Calculated properties

Task: estimate the PBE+D3(BJ) result for a nanosheet of Hg3AsSe4I (P63mc) (1L nanosheet) (remark: doubtful).
Answer: conduction band minimum below the vacuum level 3.91 eV

Q: What does SCAN give for a nanosheet of SnSeO4?
A: The conduction band minimum below the vacuum level is 4.42 eV.

Task: estimate the DFT (LDA) result for the CsCaBr3 (10-10) surface (P63/mmc) (6.7 Å thick).
Answer: conduction band minimum below the vacuum level 2.10 eV

Q: What does hybrid DFT (HSE06) give for the CsGaS2-mC16 (001) surface (8.3 Å thick)?
A: The conduction band minimum below the vacuum level is 2.32 eV.

Q: What does PBE+D3 give for a sheet of rhombohedral Sb2Se3 (R-3m) (2 layers)?
A: The conduction band minimum below the vacuum level is 4.83 eV.
Experimentally, Sb2Se3 (Pnma) has an electron affinity of 4.15 eV.

Task: estimate the HSE06@PBE result for a sheet of WSSe (P-3m1) (2 layers).
Answer: conduction band minimum below the vacuum level 3.96 eV

Q: What does DFT-PBE give for the (100) surface of Ga2AlAs3 (Imm2) (10.2 Å film)?
A: The conduction band minimum below the vacuum level is 4.21 eV.

Task: estimate the DFT-PBE result for the (11-20) surface of CuPt-ordered InAlP2 (R3m) (10.0 Å film).
Answer: conduction band minimum below the vacuum level 4.36 eV